At the GFN1-xTB (tight binding) level, InB3N4 (space group Amm2) (remark: doubtful: it relaxed to a cell whose proportions differ from the given one's by over 8%) shows a lowest ω_opt(Γ) (< 0 if imaginary) of 50.02 cm^-1.
At the r2SCAN+SOC level, BaRh3Cd2 (space group P6/mmm) shows a ΔE_f of -0.2 eV per atom.